| Formula | Theory | Remark | Activation barrier from the adsorbed reactant [eV] |
|---|---|---|---|
| CH3NC* dissociation to CH2NC* + H* at the (111) surface of copper | rev-vdW-DF2 | this method missed its lab check | 1.46 |
| SiCl2SiCl3(a) → SiCl3(a) + SiCl2(a) at the Si-terminated CoSi2(111) surface | r2SCAN+rVV10//rev-vdW-DF2 | the same calculation in rev-vdW-DF2 missed its lab check | 0.54 |